DFT results

- Sc3SrAs3 [C2/m]: r²SCAN formation energy -1.38 eV/atom
- La2SiO4 [P21]: r²SCAN theoretical least direct gap 1.16 eV
- ScB3S6 [P21/c]: r²SCAN+rVV10 density 2.34 g/cm³, energy above competing phases 49 meV/atom, cohesive energy 5.02 eV/atom
- Li2Ba4TiTcO6F6 [I4/mmm]: r²SCAN+rVV10 density 5.91 g/cm³, energy above competing phases 53 meV/atom, cohesive energy 5.68 eV/atom
- zinc blende lithium bromide: r²SCAN+rVV10 relative energy of the rock-salt form -16 meV per atom
- silicon diselenide [P42/nmc]: r²SCAN+rVV10 density 4.21 g/cm³, cohesive energy 3.86 eV/atom [expt.: SiSe2 (Ibam): density = 3.65 g/cm³; SiSe2 (phase not stated): cohesive energy = 3.61 eV per atom (heats of formation)]
- Co2Sb2O5 [C2/c]: r²SCAN+U+rVV10 density 4.64 g/cm³, energy above competing phases 92 meV/atom
- TaMn2Ba4SbO11F [I4mm]: r²SCAN largest atomic moment 3.85 μB, magnetisation 0.01 T, size of the spin polarisation at Fermi level 25 %, lead of parallel spins over the best other order -22 meV per magnetic atom
- Cr3MnAl2 [P4mm]: r²SCAN formation energy -0.15 eV/atom
- V6BaO16 [P-1]: r²SCAN+U formation energy -2.45 eV/atom
- defect chalcopyrite zinc thiogallate [I-4]: r²SCAN magnetic moment 0.00 μB/atom
- CoBTe3 [P-3]: r²SCAN+rVV10 (remark: the magnetic order is undecided) magnetic moment 0.20 μB/atom
- Fe17ZnMg6O31N [P1]: r²SCAN shear modulus 81 GPa, Young's modulus 211 GPa
- Au2SbI [Pmmn]: r²SCAN+rVV10 formation energy 0.03 eV/atom
- Rh2Fe2ThYGeSi3 [P4mm]: r²SCAN volume 16.8 Å³/atom
- ordered Zr0.5Ti0.5CrGe [P-62m], double counting: fixed, bands: r2scan, kelvin: 600: r²SCAN+DMFT at 600 K with a fixed double counting magnetic ions' share of the states at the poorer edge of the gap by DMFT, taken as 0 if there is no gap or a wide band sets it 0.00 %